Computed values

## Mg8SeSTe6 [Pm, #6], [010] axis strained uniaxially by -2%
r2SCAN+D3(BJ) results
calculated band gap: 3.1 eV

## tin (Sn) [Pbam]
DFT-LDA results
calculated band gap: 0.0 eV
expt.: Sn (α): band gap 0.0 eV (0 K, direct)

## ZnAl$_2$SiO$_6$ [R3]
HSE06 hybrid DFT results
calculated band gap: 6.7 eV

## ZnAg [P4/nmm]
DFT (PBEsol) results
calculated band gap: 0.0 eV
expt.: ZnAg (phase not stated): band gap 0 eV (metallic, no gap)

## Na2ZnSnSe4 [I-42m]
HSE06 hybrid DFT results
calculated band gap: 1.7 eV

## BeZn$_2$S$_2$Te [P3m1]
M06-HF results
calculated band gap: 6.4 eV

## Y$_2$HfInN [P4/mmm]
r2SCAN+rVV10 results
calculated band gap: 0.0 eV

## MgNi2AsP [Fmm2]
OFR2 results
calculated band gap: 0.0 eV